Computed values

Within DFT (r2SCAN), the Ca-Mg-Bi compound CaMg₅Bi₃ (space group P2/m, No. 10) is found to have a calculated band gap of 0.00 eV. Within r2SCAN+rVV10, the (010) surface of CoMnO3(OH) (space group Pm) is found to have a γ_surf of 2.01 J/m². Within r2SCAN+rVV10, As₂BaSb (space group C2/m, No. 12) is found to have a V/N of 29.7 Å3/atom. aluminum titanium nitride (AlTi₂N₃) (space group P3̄m1, No. 164) was studied in DFT (r2SCAN), where its mass density equals 5.00 g/cm3, its decomposition energy (negative if stable) equals 110 meV atom⁻¹, its cohesive energy per atom equals 6.28 eV/atom and its density of states at the Fermi level equals 0.28 per eV per atom. magnesium iridium oxide (Mg₃IrO₆) (space group R3, No. 146) was studied in DFT (r2SCAN) (remark: the magnetic order is undecided), where its magnetic moment equals 0.00 μ_B/atom. Within r2SCAN+rVV10, Cu₂Ge₂Te₃ (space group P6₃/mmc, No. 194) is found to have a ΔH_f of 0.02 eV/atom. A (012) slab of Mn-Fe compound MnFe (space group Pmmn, No. 59) was studied in DFT (r2SCAN), where its γ_surf equals 2.28 J/m². Within DFT (r2SCAN), CaCoCrSe₆V (space group C2, No. 5) (remark: the magnetic order is undecided) is found to have a maximum local magnetic moment of 2.81 μB, a volume magnetization μ_0M of 0.20 T and a lowest energy among non-FM spin configurations, referenced to FM of 1 meV per magnetic atom. GeS₄Sb₂ (space group R3̄m, No. 166) was studied in hybrid DFT (HSE06), where its calculated minimum direct band gap equals 0.79 eV. magnesium tantalum nitride (MgTa₂N₄) (space group Pnma, No. 62) was studied in DFT (r2SCAN), where its V/N equals 11.2 Å3/atom. Within r2SCAN+rVV10, the (100) chalcopyrite zinc germanium arsenide surface is found to have a γ_surf of 0.94 J/m². Within r2SCAN+rVV10, Mn2TeCl2 (space group Ibam) is found to have a modulus of elasticity in shear of 9 GPa and an elastic modulus of 25 GPa.